Calculated properties

orthorhombic Ni3V(100) slab (space group Pmmn), 4.0 Å thick film by HSE12s => computed band gap 0.00 eV
orthorhombic ordered In0.6Al0.4Sb(100) slab (space group Imm2), 9.0 Å thick film by r²SCAN+D3(BJ)-ATM => computed band gap 1.02 eV